Calculated properties

- AcAlGeO5 (No. 55): r²SCAN density 6.95 g/cm³, cohesive energy 6.01 eV/atom
- ThTe (I41md): r²SCAN density 9.27 g/cm³, energy above competing phases 37 meV/atom, cohesive energy 5.31 eV/atom, states at Fermi level 0.27 per eV per atom; vs lab value: ThTe (CsCl type, Pm-3m): density = 10.61 g/cm³ (X-ray density)
- Li7Cu2Nb3S12 (No. 111): r²SCAN density 2.23 g/cm³, cohesive energy 4.24 eV/atom
- PbAlI5 (No. 82): r2SCAN+rVV10 density 4.98 g/cm³, energy above competing phases 36 meV/atom, cohesive energy 2.72 eV/atom
- Zn3Al4Zr3N10 (No. 160): r²SCAN density 5.16 g/cm³, energy above competing phases 35 meV/atom, cohesive energy 5.48 eV/atom
- CdBr2F8 (No. 124): r2SCAN+rVV10 density 3.99 g/cm³, energy above competing phases 21 meV/atom, cohesive energy 2.40 eV/atom
- Li2AlB2 (R-3m): GGA-PBE density 1.67 g/cm³, energy above competing phases 111 meV/atom, cohesive energy 3.94 eV/atom, states at Fermi level 0.26 per eV per atom
- reedmergnerite (NaSi3BO8): r²SCAN density 2.78 g/cm³, energy above competing phases 0 meV/atom, cohesive energy 6.25 eV/atom; vs lab value: density = 2.78 g/cm³ (reedmergnerite)
- NaLuF4 (No. 140): r²SCAN density 5.98 g/cm³, cohesive energy 5.42 eV/atom
- NiGe3P4 (No. 215): r²SCAN density 4.41 g/cm³, energy above competing phases 13 meV/atom, cohesive energy 3.89 eV/atom
- Hf2TaN3 (No. 160): r²SCAN density 14.28 g/cm³, cohesive energy 7.50 eV/atom, states at Fermi level 0.036 per eV per atom
- alpha-Nb2C (No. 62): r²SCAN density 7.78 g/cm³, energy above competing phases -65 meV/atom, cohesive energy 7.42 eV/atom, states at Fermi level 0.20 per eV per atom; vs lab value: Nb2C (Fe2N type, P63/mmc): density = 7800 kg/m³; Nb2C (hexagonal, P63/mmc): cohesive energy = 8.1 eV per atom (atomization energy from thermochemical data at 298 K)